Calculations on a neutral Ti vacancy (10-fold site) in Ti2PtNiSi2 (R3m) (24-atom cell, from the pure elements) with WC (remark: doubtful: it includes the strain energy of another functional's geometry) yield a formation enthalpy of 4.62 eV.
With PBEsol, we obtain for the hafnium titanium nickel silicide HfTiNi2Si2 (R3m, No. 160) a harmonic average of the effective mass of holes over crystal directions of 0.939 m₀, a polycrystalline shear modulus in the Voigt-Reuss-Hill approximation of 96.29 GPa, an E_Hill of 242.6 GPa, an elastic stiffness constant C11 of 299.3 GPa and an elastic stiffness constant C12 of 101.5 GPa.
With PBEsol, we obtain for Sb substituting for Te (site 2 of 3) in Pb2SeTe (Pm) (1 in 6) (remark: doubtful) an energy of substitution of 1.14 eV.
Calculations on OsOBr2 (Immm, No. 71) with HSE06+D3(BJ) (remark: doubtful) yield a computed electronic band gap of 0.55 eV.
With r²SCAN, we obtain for a (1 1 0) slab of Rh-Sn compound RhSn4 (Ccce, No. 68) (8.3 Å thin film) a computed electronic band gap of 0.00 eV.
With MGGAC, we obtain for the (100) surface of ScFe4As2 (P42/mnm) (6.9 Å film) a density of states within about 0.2 eV of the Fermi energy of 0.525 states/eV per atom, a DOS spin polarization near E_F of -47.41 % and a maximum site-projected spin moment of 2.872 μ_B.
With r2SCAN+rVV10, we obtain for the Ta-Fe-Ir compound Ta6FeIr (Pm-3, No. 200) a V/N of 16.4 A^3/atom.
Calculations on B substituting for N (next to 3 Nb and 3 Ta) in Ta2Nb3CN4 (P-6m2) (1 in 16) with HSE06 yield an energy of substitution of 3.66 eV.
With SevenNet-l3i5 (machine-learned potential), we obtain for Ta6WMo (I4/mmm) a V/N of 17.7 A^3/atom.
Calculations on a neutral silicon vacancy (site 4 of 6) in vanadium molybdenum platinum silicide VMoPt4Si6 (Pm, No. 6) (cell size N_atoms = 24) with HSE06 yield a density of states within about 0.4 eV of the Fermi energy of 0.266 states/eV per atom.
Calculations on Pd12In3Sn (P4/mmm) with optB88-vdW yield a density of states within about 0.4 eV of the Fermi energy of 0.712 states/eV per atom.
Calculations on Ta8Nb2C7S (Cm) (close pair) with PET-OMat-S (machine-learned potential) yield a pairwise interaction energy ΔE_int (positive = repulsive) of -0.394 eV.
Calculations on a (1 0 0) slab of Ta-Pd-Cu compound TaPd2Cu (I4/mmm, No. 139) (5.8 Å thin film) with rev-vdW-DF2 yield a WF of 4.89 eV.
With LDA, we obtain for a (1 0 0) slab of cadmium tin tungsten oxide CdSnWO6 (P4_2nm, No. 102) (9.7 Å thin film) an ionisation energy of 7.84 eV.
Calculations on a sheet of 4Hb-TaS2 (P63/mmc) (1 layer) with r2SCAN+D3(BJ) yield a density of states within about 0.2 eV of the Fermi energy of 0.511 states/eV per atom.
With PET-MAD-S 1.6 (machine-learned potential), we obtain for the Mg-Sc-Pt compound MgSc5Pt4 (P4/mmm, No. 123) a V/N of 18.6 A^3/atom.
With PBEsol, we obtain for a silicon dopant on a carbon site (site 3 of 3) in Ti4Cr2C3N3 (P3m1, No. 156) (substitution level 1/12) a density of states within about 0.4 eV of the Fermi energy of 0.354 states/eV per atom, a DOS spin polarization near E_F of -5.80 %, a total spin magnetic moment of the cell of 9.776 μ_B and a maximum site-projected spin moment of 2.016 μ_B.
With HSE06, we obtain for Cu substituting for Mg (site 1 of 2) in beta-MgMoO4 (C2/m) (1 in 4) a computed E_gap (HOMO-LUMO) of 3.521 eV, a total spin magnetic moment of the cell of 1 μ_B and a maximum site-projected spin moment of 0.804 μ_B.
Calculations on a (1 0 0) slab of yttrium palladium germanide YPd2Ge2 (I4/mmm, No. 139) (4.2 Å thin film) with HSE06 yield a WF of 4.45 eV.
With PBEsol+DMFT, we obtain for the hafnium vanadium silicide HfVSi (Fmmm, No. 69) a maximum long-time d-shell magnetic moment in the paramagnetic phase of 0.198 μ_B, a maximum short-time (τ = 0) d-shell moment of 1.844 μ_B and a quasiparticle mass enhancement of 1.188.
With r²SCAN, we obtain for an arsenic dopant on a tellurium site (site 2 of 2) in barium strontium telluride BaSrTe2 (R3m, No. 160) (substitution level 1/14) a lattice parameter along the a axis of 4.738 angstrom, a c-axis lattice parameter of 24.99 angstrom, an average nearest-neighbor distance at the 6-coordinate dopant site of 3.391 angstrom and a relative change in volume per atom of -0.893 %.
With HSE06+D3(BJ), we obtain for a gallium dopant on a titanium site in zirconium titanium tin sulfide ZrTiSnS6 (P3m1, No. 156) (substitution level 1/4) an energy of substitution of 3.84 eV.
With optPBE-vdW, we obtain for a gallium dopant on an aluminum site in Ti-Al compound Ti7Al (Fm-3m, No. 225) (substitution level 1/4) a density of states within about 0.4 eV of the Fermi energy of 1.523 states/eV per atom.
Calculations on a neutral nickel vacancy (site 2 of 2) in Nb-Ni compound NbNi2 (P6_3/mmc, No. 194) (36-atom cell, Ni-rich growth conditions) with r²SCAN yield a formation enthalpy of 2.09 eV.
Calculations on a zinc dopant on a copper site in Sc-Cu-In compound ScCu4In (F-43m, No. 216) (substitution level 1/16) with r2SCAN+rVV10 yield a density of states within about 0.4 eV of the Fermi energy of 0.295 states/eV per atom.
Calculations on a silver dopant on an iridium site in strontium iridium oxide Sr4IrO6 (R-3c, No. 167) (substitution level 1/4) with N12 yield a total spin magnetic moment of the cell of 6 μ_B and a maximum site-projected spin moment of 0.808 μ_B.
With r²SCAN, we obtain for a neutral Nb vacancy (12-fold site) in Nb3VRu4 (P4/mmm) (32-atom cell) a density of states within about 0.4 eV of the Fermi energy of 0.860 states/eV per atom.
With HSE06, we obtain for a phosphorus dopant on a silicon site (site 4 of 6) in Si11C (P-4m2, No. 115) (substitution level 1/44) a density of states within about 0.4 eV of the Fermi energy of 0.111 states/eV per atom.
With PBEsol, we obtain for neutral interstitial oxygen in rubidium potassium niobium oxide Rb2KNbO4 (I-42m, No. 121) (32-atom supercell, referenced to the pure elements) a formation enthalpy of 0.12 eV.
Calculations on W with SG4 yield a ν_H of 0.291, a longitudinal wave speed c_L in a polycrystal of 5.275 km/s, a transverse elastic wave velocity in the polycrystal of 2.865 km/s and a Debye temperature from elastic constants of 379.7 K. As measured, it has a Poisson's ratio of 0.29 (bcc), a longitudinal speed of sound of 5.2 km/s (298 K), a transverse speed of sound of 2.88 km/s and a Debye temperature of 315 K (average value).
With PBEsol+D3, we obtain for AgGaSeS (Pc, No. 7) an electron band mass of 0.09 m₀.
Calculations on a neutral tin-on-silicon antisite (site 4 of 5) in Sn2Si5C (Pm, No. 6) (32-atom supercell, referenced to the pure elements) with optB88-vdW (remark: doubtful: it includes the strain energy of another functional's geometry) yield a formation enthalpy of -0.53 eV.